[SOGGA] SrLi2SiTe4 in I222, #23: calculated Eg (direct) = 0.376 eV
[revTPSS] orthorhombic perovskite calcium titanium oxide: calculated Eg (direct) = 2.535 eV [observed: smallest direct gap 3.5 eV (orthorhombic perovskite, Gamma-Gamma, approximate)]
[r²SCAN] Cs6TaNbSe8 in P-43m, #215, on the lattice of Cs6TaNbPo8: calculated Eg (direct) = 2.406 eV
[HSE06] BaPb2Te3 in P-3m1, #164, -0.5% biaxial strain in the (0001) plane: calculated Eg (direct) = 1.804 eV, median optical transition energy E_med = 3.565 eV
[HSE06] calcium selenite in P21/c, #14: calculated Eg (direct) = 6.011 eV
[DSH] C2H9N4Te4P in Cc, at 2.5 GPa: calculated Eg (direct) = 2.272 eV
[LDA] C16H4F10N4 in P-1, #2, at 4 GPa: calculated Eg (direct) = 1.730 eV
[PBEsol+D3] Ga2Al4P3Sb3 in P-4m2, -1.2% biaxial strain in the (001) plane: calculated Eg (direct) = 0.485 eV